DFT results

We ran hybrid DFT (HSE06) on GaCoO3 in C2/m (temperature: 300) and found that its lattice thermal conductivity in its best direction at 300 K by the Boltzmann equation in HSE06 is 78.62 W/(m K), its mean lattice thermal conductivity with one isotope of each element at 300 K by the Boltzmann equation in HSE06 is 50.66 W/(m K), its share of the heat-carrying phonons' scattering that is by four-phonon collisions at 300 K by the Boltzmann equation in HSE06 is 3.6 %, its free path beyond which half of the heat is carried at 300 K by the Boltzmann equation in HSE06 is 127.9 nm, its lattice thermal conductivity along a at 300 K by the Boltzmann equation in HSE06 is 30.54 W/(m K) and its lattice thermal conductivity along b at 300 K by the Boltzmann equation in HSE06 is 78.62 W/(m K).

When Fe4ZrHf in F-43m is calculated with DFT (r2SCAN), the largest atomic moment is 2.48 μB, the magnetisation is 0.96 T, the size of the spin polarisation at Fermi level is 7 % and the lead of parallel spins over the best other order is 162 meV per magnetic atom.

When NaBe2Bi2 in I4/mmm is calculated with DFT (r2SCAN), the formation energy is 0.05 eV/atom.

When B4As3P in P-43m is calculated with DFT (r2SCAN), the formation energy is -0.19 eV/atom.

We ran r²SCAN+rVV10 on a (110) slab of LiSi2As3 in Cmc2_1 and found that its surface energy is 0.70 J/m2.

We ran r²SCAN, for the best-conducting or the mean polarisation on Mn2Ta in P6_3/mmc (remark: above a zero of ε1 at 0.35 eV that is too damped to count) and found that its energy of the lowest plasmon for the best-conducting or the mean polarisation is 8.54 eV.

When IrP2 in Fdd2 is calculated with hybrid DFT (HSE06), the computed least direct gap is 1.67 eV.

When TaGa6Sr6LiO18 in R-3 is calculated with DFT (r2SCAN), the density is 5.18 g/cm³, the energy above competing phases is 59 meV/atom and the cohesive energy is 5.40 eV/atom.

We ran DFT (r2SCAN) on CdHgMg2S4 in Pmm2 (temperature: 300) and found that its lattice thermal conductivity in its best direction at 300 K by the Boltzmann equation in r2SCAN is 4.27 W/(m K), its mean lattice thermal conductivity with one isotope of each element at 300 K by the Boltzmann equation in r2SCAN is 3.39 W/(m K), its share of the heat-carrying phonons' scattering that is by four-phonon collisions at 300 K by the Boltzmann equation in r2SCAN is 21.7 %, its free path beyond which half of the heat is carried at 300 K by the Boltzmann equation in r2SCAN is 14.7 nm, its lattice thermal conductivity along a at 300 K by the Boltzmann equation in r2SCAN is 4.27 W/(m K) and its lattice thermal conductivity along b at 300 K by the Boltzmann equation in r2SCAN is 4.07 W/(m K).

We ran DFT (r2SCAN) on Ca2PO3N in Pnma and found that its density is 3.33 g/cm³, its energy above competing phases is -21 meV/atom and its cohesive energy is 5.63 eV/atom.

When La2SrSe2S2 in I2_12_12_1 (gap: HSE06, wavelength: 248, period: 100, width: 30, height: 140) is calculated with r²SCAN with the gap of HSE06, with independent particles, the film's refractive index n at 248 nm is 2.79 and the film's extinction coefficient k at 248 nm is 1.59.

When Sn4GeSi3 in P-43m (temperature: 300) is calculated with hybrid DFT (HSE06), the lattice thermal conductivity along c at 300 K by the Boltzmann equation in HSE06 is 69.32 W/(m K).